We ran PBEsol ΔSCF on r2SCAN+rVV10 geometries on a C atom (bonded to 3 H and C; one of 3 alike) of intact adsorbed tBuCOOH on Ru(0001), with a quarter layer of O in hcp hollows (2×2) (coverage 0.99 per nm²) (remark: its lab check passed, but had no case like this; the hole is probably overscreened in this small cell; a charge-transfer final state, so the main line may lie higher) and found that its E$_{B}$(C 1s) (E$_{F}$ = 0, calibrated to one experimental line) is 285.38 eV.
When a C atom (in C11H13Hf; bonded to H, 2 C and Hf; one of 10 alike) of reacted HfCp2Me2 (split into C11H13ClHf (with Cl from the slab, with no bond to the surface) and CH3 (on Si)) on Si(100)-(2×1), with one Cl on each dimer atom (coverage 0.85 per nm²) is calculated with HSE06 ΔSCF on r2SCAN+rVV10 geometries (remark: its lab check passed, but had no case like this; other products may be lower), the C 1s BE (vs. E$_{vac}$ of the adsorbate-free surface, one-point calibration to experiment) is 289.83 eV.